Task: estimate the r²SCAN+rVV10 result for a molybdenum-on-arsenic substitution (Mo_As) in arsenic selenide (No. 12) (on the 4i site with 6 Se neighbours at a mean 2.68 Å) (remark: this charge state isn't settled).
Answer: d_min(Mo–As), q = -4 2.41 angstrom and Mo off-site displacement, q = -4 0.51 angstrom

Task: estimate the r²SCAN result for a molybdenum-on-aluminum substitution (Mo_Al) in CuAu-ordered GaAlAs2 (an ordered alloy).
Answer: d_min(Mo–As), q = +1 2.48 angstrom, Mo off-site displacement, q = +1 0.03 angstrom, d_min(Mo–As), q = -1 2.44 angstrom and Mo off-site displacement, q = -1 0.01 angstrom

Task: estimate the DD-RSH-CAM result for a molybdenum-on-gallium substitution (Mo_Ga) in cubic gallium arsenide.
Answer: d_min(Mo–As), q = +1 2.46 angstrom, Mo off-site displacement, q = +1 0.11 angstrom, d_min(Mo–As), q = 0 2.47 angstrom, Mo off-site displacement, q = 0 0.07 angstrom, d_min(Mo–As), q = -1 2.40 angstrom and Mo off-site displacement, q = -1 0.01 angstrom